| formula | system | functional | H-F bond distance (bond that forms during the reaction) [Å] | Mayer bond order of the new H–F bond made by the reaction |
|---|---|---|---|---|
| post-reactive complex in the gas-phase reaction of WOF4 with HBr to give WOBrF3 and HF | singlet spin state | ωB97X-D3(BJ) | 0.94 | 0.91 |